First-principles data

Task: estimate the PBEsol on r²SCAN geometries result for a single Ba atom inserted into an amorphous SiN:H network with 20 at.% H (charge 0, mean over cells) (remark: not checked against measurements; the glass is a bond-switching model; a lower path may be missing; may be too low, as a lower state was found).
Answer: overall barrier to travel 10 Å from the most stable position 3.74 eV

Q: What does PBEsol on r²SCAN geometries give for an additional molybdenum atom in an amorphous Si-rich SiN:H matrix with 13 atomic percent hydrogen (charge 0, mean over cells) (remark: not checked against measurements; the glass is a bond-switching model; a lower path may be missing)?
A: The overall barrier to travel 10 Å from the most stable position is 4.10 eV.

Task: estimate the PBEsol on r²SCAN geometries result for an extra magnesium atom in a low-density model of amorphous SiO₂ (charge +2, mean over cells) (remark: not checked against measurements; the glass is a bond-switching model).
Answer: overall barrier to travel 10 Å from the most stable position 1.16 eV

Q: What does PBEsol on r²SCAN geometries give for an additional molybdenum atom in an amorphous SiBCN matrix containing 8% hydrogen (charge +1, mean over cells) (remark: not checked against measurements; the glass is a bond-switching model; an electronic state is unsure; the guest binds to a flaw of the glass in some cells; may be too low, as a lower state was found; a lower path may be missing)?
A: The overall barrier to travel 10 Å from the most stable position is 3.94 eV.

Task: estimate the PBEsol on r²SCAN geometries result for amorphous Si₄O₅N₂ with one added Mo atom (charge 0, mean over cells) (remark: not checked against measurements; a learned potential made the glass; a lower path may be missing).
Answer: overall barrier to travel 10 Å from the most stable position 3.68 eV

Q: What does PBEsol on r²SCAN geometries give for interstitial La in H-free amorphous SiOC at 9% C (charge +1, mean over cells) (remark: not checked against measurements; the glass is a bond-switching model; an electronic state is unsure; a lower path may be missing; charge or spin leaves the guest in some cells)?
A: The overall barrier to travel 10 Å from the most stable position is 3.14 eV.

Task: estimate the PBEsol on r²SCAN geometries result for Mo_i in CDO (SiCOH), CH3/Si = 2/3 (charge 0, mean over cells) (remark: not checked against measurements; the glass is a bond-switching model; a saddle is unconfirmed; an electronic state is unsure).
Answer: overall barrier to travel 10 Å from the most stable position 2.02 eV

Task: estimate the DD-PBE0 on r²SCAN geometries result for an extra Ga atom in amorphous sp²-bonded BN (charge +1, mean over cells) (remark: not checked against measurements; the glass is a bond-switching model; may be too low, as a lower state was found).
Answer: overall barrier to travel 10 Å from the most stable position 3.18 eV

Q: What does r2SCAN give for a single K atom inserted into an amorphous SiN:H network with 20 at.% H (charge 0, mean over cells) (remark: not checked against measurements; the glass is a bond-switching model; charge or spin leaves the guest in some cells; a lower path may be missing; the guest binds to a flaw of the glass in some cells)?
A: The overall barrier to travel 10 Å from the most stable position is 2.20 eV.

Task: estimate the DD-PBE0 on r²SCAN geometries result for amorphous InGaZnO₄ with one added Al atom (charge +3, mean over cells) (remark: not checked against measurements; a learned potential made the glass; a lower path may be missing).
Answer: overall barrier to travel 10 Å from the most stable position 3.37 eV

Q: What does r²SCAN+rVV10 on r²SCAN geometries give for In_i in CDO (SiCOH), CH3/Si = 2/3 (charge +1, mean over cells) (remark: not checked against measurements; the glass is a bond-switching model)?
A: The overall barrier to travel 10 Å from the most stable position is 0.84 eV.

Task: estimate the PBEsol on r²SCAN geometries result for an extra Mo atom in borosilicate glass with four B to 15 Si (charge +1, mean over cells) (remark: not checked against measurements; the glass is a bond-switching model).
Answer: overall barrier to travel 10 Å from the most stable position 0.61 eV

Task: estimate the HSE06 on r²SCAN geometries result for amorphous InGaZnO₄ with one added Ru atom (charge +4, mean over cells) (remark: not checked against measurements; a learned potential made the glass; an electronic state is unsure; a lower path may be missing).
Answer: overall barrier to travel 10 Å from the most stable position 4.93 eV

Q: What does r²SCAN+rVV10 on r²SCAN geometries give for amorphous Ta₃N₅ with one added Na atom (charge +1, mean over cells) (remark: not checked against measurements; a learned potential made the glass)?
A: The overall barrier to travel 10 Å from the most stable position is 3.91 eV.

Q: What does HSE06 on r²SCAN geometries give for an extra cadmium atom in CH₂-bridged organosilicate glass (SiCOH) with a CH₂ bridge fraction of 0.25 (charge 0, mean over cells) (remark: not checked against measurements; the glass is a bond-switching model; a saddle is unconfirmed)?
A: The overall barrier to travel 10 Å from the most stable position is 1.20 eV.

Q: What does r2SCAN give for amorphous MgSiO₃ with one added Al atom (charge 0, mean over cells) (remark: not checked against measurements; a learned potential made the glass; charge or spin leaves the guest in some cells; may be too low, as a lower state was found)?
A: The overall barrier to travel 10 Å from the most stable position is 3.63 eV.

Task: estimate the HSE06 on r²SCAN geometries result for amorphous LaAlO₃ with one added Cu atom (charge 0, mean over cells) (remark: not checked against measurements; a learned potential made the glass; charge or spin leaves the guest in some cells).
Answer: overall barrier to travel 10 Å from the most stable position 1.49 eV

Q: What does DD-PBE0 on r²SCAN geometries give for amorphous HfSiO₄ with one added Co atom (charge +2, mean over cells) (remark: not checked against measurements; a learned potential made the glass)?
A: The overall barrier to travel 10 Å from the most stable position is 1.78 eV.

Task: estimate the HSE06 on r²SCAN geometries result for an added Al atom in hydrogenated amorphous silicon carbide with 42% H (SiC:H) (charge +1, mean over cells) (remark: not checked against measurements; the glass is a bond-switching model; a lower path may be missing).
Answer: overall barrier to travel 10 Å from the most stable position 3.10 eV

Q: What does r2SCAN give for an extra Ni atom in hydrogenated amorphous silicon carbonitride (SiCN:H) with 39% H (charge 0, mean over cells) (remark: not checked against measurements; the glass is a bond-switching model; a saddle is unconfirmed)?
A: The overall barrier to travel 10 Å from the most stable position is 1.74 eV.

Q: What does DD-PBE0 on r²SCAN geometries give for an interstitial zinc impurity in amorphous hydrogenated carbon (a-C:H, 36% H) (charge 0, mean over cells) (remark: not checked against measurements; the glass is a bond-switching model; a lower path may be missing)?
A: The overall barrier to travel 10 Å from the most stable position is 2.17 eV.

Task: estimate the r2SCAN result for amorphous SiO₂ with one added Cs atom (charge +1, mean over cells) (remark: this method missed its lab check; a learned potential made the glass).
Answer: overall barrier to travel 10 Å from the most stable position 1.88 eV

Q: What does DD-PBE0 on r²SCAN geometries give for amorphous La₂O₃ with one added Li atom (charge +1, mean over cells) (remark: not checked against measurements; a learned potential made the glass)?
A: The overall barrier to travel 10 Å from the most stable position is 1.80 eV.

Task: estimate the HSE06 on r²SCAN geometries result for an interstitial Cu atom in a-SiOₓ (x = 1.75) (charge 0, mean over cells) (remark: not checked against measurements; the glass is a bond-switching model).
Answer: overall barrier to travel 10 Å from the most stable position 0.66 eV